DFT results

* titanium monosilicide (Pnma, No. 62), I_i center, another low site, I takes a site of Si and pushes that atom out, I next to 7 Ti and 3 Si, host Si displaced off the lattice sites, 0.24 Å from the nearest ideal Si site: DFT-r2SCAN (remark: rough, from a coarse k-mesh) defect relaxation volume 30.2 Å^3
* hafnium orthosilicate (I41/amd, No. 141), N_O–H_i, in its lowest form at each charge: DD-r2SCAN (remark: not checked against measurements) lowest eigenvalue of the elastic dipole tensor in charge state 0 (positive for lattice expansion) 2.7 eV, intermediate eigenvalue of the elastic dipole tensor in charge state 0 (positive for lattice expansion) 4.2 eV, maximum eigenvalue of the elastic dipole tensor Pij for q = 0 (positive = expansive) 7.5 eV